Compound	Space group	Case	Method	Remark	C 1s core-level binding energy shift relative to substitutional C on the P site in charge state -1 [eV]
zinc-blende InP	F-43m	C on P's site next to C on P's site, charge +2, atom: C with 1 C at 1.26 Å and 1 In at 2.32 Å, part of the defect	PBEsol ΔSCF on r²SCAN geometries	such values missed their lab check; one k-point can split like atoms by about 0.3 eV	1.94